Computed values

- near-interfacial V_O defect containing 2 added H atoms, a-Al2O3 on a-InGaZnO4, 2.4 Å into the amorphous InGaZnO4 from interface 1: hybrid DFT (HSE06) (remark: one site in one model; a nearby site is lower; a lower state of another sort isn't counted; a lower structure may be missing; the passivant doesn't stay bonded at the defect; includes a wider rearrangement of the stack; not checked against measurements) binding energy (positive if bound) relative to 2 separate atoms of interstitial H 4.7 Å into the amorphous InGaZnO4 (Fermi level at the VBM of amorphous InGaZnO4) -0.85 eV, binding energy (positive if bound) relative to 2 separate atoms of interstitial H 4.7 Å into the amorphous InGaZnO4 (Fermi level at mid-gap of amorphous InGaZnO4) -0.85 eV